RPBE predicts that the (001) surface of Ti4WGe5Sb5 (P4/nmm) (slab: large) has a RPBE adsorption energy of H of -0.03 eV, a ΔE_OH* (RPBE) of 0.47 eV and a relative adsorption energy Ead(H) − Ead(OH) at the RPBE level of -0.50 eV. DFT-r2SCAN gives the Ni3PtGa3Al(11-20) surface (R3, #146) (spin polarization neglected) a surface energy per unit area of 1.79 J m-2.